| crystal | symmetry | case | method | surface energy [J/m2] |
|---|---|---|---|---|
| Y6Sr2BaO12(11-20) | P-6, No. 174 | - | r2SCAN | 1.1 |
| ZnCd2Se3(010) | Imm2, No. 44 | - | r2SCAN | 0.4 |
| Al5RhPa(100) | P4/mmm, No. 123 | - | r2SCAN | 1.7 |
| SbP3O9 | Cc | (100) surface | r2SCAN | 0.7 |
| AgGdTe2(102) | P-42_1m, No. 113 | - | r2SCAN | 0.4 |
| WMo2O6 | P42/mnm | (100) surface | r2SCAN | 1.2 |
| PtSiSb(001) | Pbca, No. 61 | - | r2SCAN | 1.0 |
| chalcopyrite zinc tin arsenide(103) | - | - | r²SCAN+rVV10 | 0.9 |
| NaNb3O8 | Pmmn | (001) surface | r2SCAN | 0.2 |
| Au4HgIn3 | Pmm2 | (101) surface | r²SCAN+rVV10 | 0.8 |
| CrNb(P2O7)2 | P1 | (001) surface | r²SCAN+U | 1.1 |
| HgCu2SiSe3S(010) | Cm, No. 8 | - | r²SCAN+rVV10 | 0.6 |
| PbIn2S4 | Pnma | (100) surface | r²SCAN+rVV10 | 0.6 |
| La3AlO6 | R-3 | (11-23) surface | r2SCAN | 0.8 |
| Al5Y9S21(01-12) | R3, No. 146 | - | r2SCAN | 0.7 |
| defect chalcopyrite zinc gallium selenide(103) | - | - | r2SCAN | 0.5 |